Computed values

- amorphous mixed oxide of indium, gallium and zinc in the atomic proportions 5:1:6, O atom (bonded to 1 In and 3 Zn at 1.96 to 2.22 Å), quenched sample no. 3, free of defects: LAK on r²SCAN geometries (remark: such values missed their lab check; a learned potential made the glass) ¹⁷O NMR quadrupolar coupling parameter C_Q -1.24 MHz
- CoSi2 (space group Fm-3m), Pd on Si's site: PBEsol + defect scattering theory (remark: not checked against measurements) residual resistivity per atomic percent in the dilute limit 25.8 μΩ cm per at.%
- quartz (SiO2) (space group P3_221, #154), silicon interstitial, charge +1, spin 1/2, about C1 symmetry, nucleus: O with 2 Si at 1.59 to 1.60 Å, 3.29 Å from the atom with the most spin: PBEsol on HSE06 geometries (remark: the state is in doubt) ¹⁷O isotropic hyperfine coupling constant -21.0 MHz, ¹⁷O anisotropic HFCC A_aniso (A∥ = A_iso + 2A_aniso) -4.58 MHz, ¹⁷O C_Q -5.24 MHz, Voronoi atomic spin population ρ 0.029 electrons
- Mo(110) with one threefold-site O atom per two top-layer Mo atoms (2×1 periodicity), surface Mo atom (bonded to O and 10 Mo, and to O of the adsorbate; 1.2 Å below the adsorbate-free surface's top heavy atom; one of 2 alike) beside reacted Si(OEt)4 (split into C6H15O3Si (on Mo and O) and C2H5O (on Mo)), adsorbed at a surface density of 0.89 × 10¹⁴ per cm²: r²SCAN on r²SCAN+rVV10 geometries (remark: other products may be lower) ground-state Bader charge of Mo 0.61 e, Bader charge on core-ionised Mo, counting the hole's positive charge 0.17 e
- amorphous Ga2O3 (a-Ga2O3), Ga atom (bonded to 5 O at 1.90 to 2.01 Å) (the higher in coupling of 2 such), quenched sample no. 4, free of defects: HSE06 on r²SCAN geometries (remark: such values missed their lab check; a learned potential made the glass) nuclear quadrupole coupling constant C_Q of ⁷¹Ga 25.0 MHz
- gas-phase reaction MoO2Br → MoO2 + Br: a collision-limit estimate on ωB97M-V//PBE0-D3(BJ) with Lindemann falloff (remark: not checked against measurements) log10 of the upper-bound rate coefficient in s⁻¹ (300 °C, 100 Pa N2 buffer gas) -20.6
- substitutional Cu impurity at a lattice site 1.8 Å beneath the (100) surface of Ir: BEEF-vdW on rescaled rev-vdW-DF2 geometries (remark: the same calculation in rev-vdW-DF2 missed its lab check on pure metals; the real surface reconstructs, unlike this one) reaction energy ΔE for host + Cu(s) → Cu-substituted host + Ir(s) 0.53 eV, impurity segregation energy, E(this site) − E(same site type 3.8 Å deep) 0.04 eV
- the gas-phase dissociation Hf(OMe)4(AsH3)⁺ (rearranged) → Hf(OMe)3(AsH3) + OCH3⁺ (rearranged): ωB97M-V//ωB97X-D3(BJ) (remark: not checked against measurements) reaction energy for dissociation at 0 K 4.99 eV
- a-Si3N4 with 4.3 NH2/nm² and 4.3 NH/nm², reaction C6H5S* + H* → PhSH at a full inhibitor layer of benzenethiol (bound by PhSH + NH2* → C6H5S* + NH3; 3.4 per nm²), slab cell with a surface area of 1.16 nm²: transition-state theory on rev-vdW-DF2//r²SCAN+rVV10 (remark: r2SCAN+rVV10 missed its lab check on layers' densities and losses; from a constrained structure, not a true saddle; its edge-sharing tetrahedra may be unusually reactive; one patch of a glass that a learned potential made; the loss may only thin the layer; the slab has a lower form; with estimated vibrations) log10(net TOF / s⁻¹) at 150 °C, without competing reactions -21.7, log10(net TOF / s⁻¹) at 250 °C, without competing reactions -14.0, log10(net TOF / s⁻¹) at 350 °C, without competing reactions -9.0, log10(net TOF / s⁻¹) at 450 °C, without competing reactions -5.6
- Ga-Zn-O in the amorphous phase, cation composition Ga:Zn = 1:2: DFT (r2SCAN) (remark: a learned potential made the glass) fraction of Zn with CN = 3 4 %, fraction of Zn with CN = 4 86 %, fraction of Zn with CN = 5 11 %
- the gas-phase oxidative addition Rh(acac)(cod) + Si2H6 → Rh(SiH3)2(acac)(cod), acac: acetylacetonate, cod: 1,5-cyclooctadiene: PW6B95-D3(BJ)//ωB97X-D3(BJ) (remark: the same calculation in ωB97M-V missed its lab check on activation energies) H(TS) − H(separated reactants) at 298 K on the singlet (S = 0) surface 35.5 kJ mol⁻¹
- amorphous mixed oxide of indium, gallium and zinc in the atomic proportions 2:1:1, O atom (bonded to 2 In and 1 Zn; 3.47 Å from the defect) at an O vacancy holding one H (charge -1; as H on metal; the missing O was bonded to 1 In, 1 Ga and 2 Zn; nearest metals In at 1.8 Å, Zn at 2.0 Å, Zn at 2.3 Å, Ga at 2.7 Å and Ga at 3.5 Å): HSE06 on r²SCAN geometries (remark: such values missed their lab check; a learned potential made the glass; it may ionize in a larger cell; metals trap two of the electrons, and in HSE06 such forms are almost never as stable as charge +1) ¹⁷O NMR quadrupolar coupling parameter C_Q 4.70 MHz
- H-terminated Si(111) (one H per surface Si atom), etch step (*Si)SiH2F + H2O(g) → *SiH + SiH2F(OH)(g) (H2O breaking the last Si-Si back bond), 1.15 nm² slab model: transition-state theory on HSE06-D3(BJ)//r²SCAN+rVV10 with a CCSD(T) cluster correction (remark: r2SCAN+rVV10 missed its lab check on barriers) log₁₀[r(1 Torr, 25 °C)/s⁻¹] for reaction from the gas phase (r per free site) -17.8, log₁₀[r(1 Torr, 250 °C)/s⁻¹] for reaction from the gas phase (r per free site) -9.3, log₁₀[r(1 Torr, 600 °C)/s⁻¹] for reaction from the gas phase (r per free site) -4.6, common logarithm of the rate coefficient in s⁻¹ for crossing the barrier from the adsorbed state at 25 °C -11.0
- bare Ru(0001), trichloro(cyclopentadienyl)hafnium adsorbed on a full inhibitor layer of acetic acid (bound by AcOH → C2H3O2* + ½ H2; 7.6 per nm²), 1.57 nm² cell: rev-vdW-DF2//r²SCAN+rVV10 (remark: not checked against measurements) energy of molecular adsorption, with negative values meaning bound -0.37 eV
- gaseous MoHCl3⁻, quartet, anion of: trichlorohydridomolybdenum: B2GP-PLYP-D3(BJ)//ωB97X-D3(BJ) (remark: the doublet is spin-contaminated, so the true gap may differ much) E_elec(S = 1/2) − E_elec(S = 3/2) 0.54 eV
- clean Al(111), B atom (bonded to 3 Cl, and to Al of the surface) of intact adsorbed BCl3, adsorbed at a surface density of 0.91 × 10¹⁴ per cm²: PBEsol ΔSCF on r²SCAN+rVV10 geometries (remark: its lab check passed, but had no case like this) BE(B 1s) relative to the Fermi edge with single-line experimental calibration 191.35 eV
- wurtzite CdSe (space group P6_3mc, #186), phosphorus dopant on a cadmium site, dopant-favourable growth limit, (Δμ_P, Δμ_Cd) = (0, -1.15) eV with respect to the elements: r²SCAN+rVV10 with HSE06 band edges (remark: not checked against measurements) formation energy (charge +2, Fermi level at VBM) 0.65 eV, formation energy (charge +1, Fermi level at VBM) 0.89 eV, formation energy (charge 0, Fermi level at VBM) 2.38 eV, formation energy (charge -1, Fermi level at VBM) 4.27 eV, energy of defect formation with the Fermi level at the gap centre 1.68 eV
- AsI2 + O⁻ channel of DEA to gaseous AsOI2: r²SCAN-D4//ωB97X-D3(BJ) (remark: not checked against measurements) thermodynamic threshold energy at 0 K 2.17 eV
- bare, unpassivated (100) TiN, reacted octafluorocyclobutane (split into C4F6 (on Ti) and 2 × F (on Ti)), adsorbed at a surface density of 0.86 × 10¹⁴ per cm²: r²SCAN on r²SCAN+rVV10 geometries (remark: other products may be lower) surface work function in the presence of the adsorbate 3.36 eV
- bare C54-TiSi2(001) surface relative to amorphous SiO2 (OH density 4.1 nm⁻²), initial uptake of dicarbonyl(methylcyclopentadienyl)(nitrosyl)molybdenum with no inhibitor, under 10 Pa of precursor: transition-state theory on optB88-vdW//r²SCAN+rVV10 (no better than guessing on published processes) (remark: r2SCAN+rVV10 missed its lab check on sticking probabilities; first steps on ideal surfaces, not a film's selectivity; one patch of a glass that a learned potential made; the limits are for a further step that takes 1 s or no time; the slab has a lower form; this approach missed its lab check on selectivity; uptake on TiSi2(001) may be too high) lower limit of the base-10 logarithm of the rate of uptake on TiSi2(001) relative to that on SiO2 at 150 °C 0.0, upper bound on log10(r_TiSi2(001)/r_SiO2) at 150 °C 11.1
- InP(110) + 1.4 Cl/nm² (adsorbed on the bare surface), reaction 1/2 Cl2(g) → Cl(surface), A = 1.47 nm² per surface cell: r²SCAN+rVV10 (remark: this method missed its lab check on metals) integral reaction energy at this coverage, averaged from zero coverage -1.70 eV
- gas-phase abstraction Pt(MeCp)(CH3)3 + NH2 → Pt(cyclo[C(CH2)CHCHCHCH])(CH3)3 + NH3: transition-state theory with Eckart tunneling on ωB97M-V//ωB97X-D3(BJ) (remark: not checked against measurements) base-10 logarithm of the high-pressure-limit probability of reaction per collision at 100 °C -7.6, base-10 logarithm of the high-pressure-limit probability of reaction per collision at 200 °C -7.1, base-10 logarithm of the high-pressure-limit probability of reaction per collision at 300 °C -6.7, base-10 logarithm of the high-pressure-limit probability of reaction per collision at 400 °C -6.4
- aqueous-phase water attack that breaks the Si-O bond of the Si oxynitride model cluster Si(NH2)(OH)2-OSiH3, 3 additional explicit water molecules, pure water, associative mechanism: LC-ωPBE-D3(BJ)/SMD//B3LYP-D4 (remark: this method missed its lab check) Gibbs free energy of the reactant complex relative to the separated reactants at 25 °C 11.7 kJ mol⁻¹, ΔG(separated reactants → TS1) for Si-O formation with 2 H transfers at 25 °C 49.9 kJ mol⁻¹, free energy of the adduct intermediate relative to the isolated reactants at 25 °C -11.0 kJ mol⁻¹, relative free energy of TS2 at 25 °C (Si-O cleavage, separated reactants taken as zero) 59.3 kJ mol⁻¹, ΔG_PC relative to isolated reactants (T = 25 °C) 9.1 kJ mol⁻¹
- aminated monoclinic HfO2(001), with 3.8 bridging NH2 and 3.8 bridging OH per nm², reaction N-H* + MoO2Cl2 → N-MoO2Cl* + HCl (first ligand exchange), 1.06 nm² cell: transition-state theory on HSE06-D3(BJ)//r²SCAN+rVV10 (remark: r2SCAN+rVV10 missed its lab check on barriers; a higher saddle may lie on the way; a lower path may exist; the products lie above the transition state) log10 of the rate coefficient in s⁻¹ for crossing the barrier out of the adsorbed state at 100 °C -6.8, log10 of the rate coefficient in s⁻¹ for crossing the barrier out of the adsorbed state at 200 °C -2.5, log10 of the rate coefficient in s⁻¹ for crossing the barrier out of the adsorbed state at 300 °C 0.3, log10 of the rate coefficient in s⁻¹ for crossing the barrier out of the adsorbed state at 400 °C 2.3